First-principles data

When the (11-20) surface of MgLaCu2Ga2 in P-3m1 (8.5 Å film) is calculated with MACE-MPA-0 (machine-learned potential), the surface energy σ is 0.97 J/m2.
When B2 Co1 Fe1 La1 in I-4m2 is calculated with r2SCAN+rVV10, the formation enthalpy is -0.34 eV atom⁻¹.
We ran r²SCAN on a (1 1 0) slab of Bi1 Ca1 I1 O2 in Cmcm (thickness t = 20.9 Å) and found that its calculated direct band gap is 3.410 eV.
When an isolated sheet of Mo1 S4 Te4 W3 is calculated with HSE06, the ionization potential is 5.40 eV.
We ran MACE-MPA-0 (machine-learned potential) on tetragonal GeS2 in I-42d and found that its stiffness matrix element C44 is 21.30 GPa, its ν (Hill average) is 0.232, its longitudinal wave speed cL in a polycrystal is 3.747 km s⁻¹, its transverse acoustic velocity vT in polycrystalline form is 2.213 km s⁻¹ and its Debye temperature from elastic constants is 248.5 K. In experiments on GeS2 (amorphous), the Debye temperature is 170 K (low-temperature limit).
We ran MACE-MPA-0 (machine-learned potential) on a (1 0 1) slab of Ag1 In4 Rh5 in P4/mmm (thickness t = 12.5 Å) and found that its surface energy σ is 1.67 J/m2.
We ran r²SCAN on a neutral rhodium antisite on the gallium site in Ga4 Mn1 Rh2 in P4/mmm (28-atom supercell) and found that its mean radial shift ⟨Δr⟩ of the defect's first neighbours (negative if inward) is 0.015 Å and its maximum displacement of a host atom from its unrelaxed position is 0.145 Å.
When F6 Ge1 Sr1 in R-3m is calculated with PBEsol, the V/N is 12.5 Å³ per atom.
When V substituting for Sn in ilmenite CdSnO3 in R-3 (1 in 8) is calculated with MS1, the total magnetization of the cell is 0.999 Bohr magnetons and the highest spin magnetic moment among all atomic sites is 0.977 Bohr magnetons.
We ran PBEsol on C4 Ge3 Si1 in Amm2 and found that its longitudinal wave speed cL in a polycrystal is 8.311 km s⁻¹, its transverse acoustic velocity vT in polycrystalline form is 5.015 km s⁻¹ and its Debye temperature from elastic constants is 720.2 K.
When Cu substituting for In in thortveitite-type In2Ge2O7 in C2/m (1 in 6) is calculated with CAM-B3LYP, the calculated largest gap near EF is 5.619 eV, the calculated E_LUMO − E_HOMO is 5.619 eV, the total magnetization of the cell is 2 Bohr magnetons and the highest spin magnetic moment among all atomic sites is 1.162 Bohr magnetons. In experiments on undoped In2Ge2O7 (C2/m), the band gap is 4.43 eV.
We ran HSE06 on the neutral sulfur vacancy (site 5 of 5) in Pt4 S5 Te3 in Pm (24-site supercell, all Δμ = 0 relative to the elemental phases) (remark: doubtful: it includes the strain energy of another functional's geometry) and found that its E_f is 1.86 eV.